DFT results

When a neutral Ca monovacancy in CaMg2S3 [Immm, No. 71] (30-site supercell) is calculated with HSE06 hybrid DFT, the theoretical ε(lowest unoccupied) − ε(highest occupied) is 0.000 eV.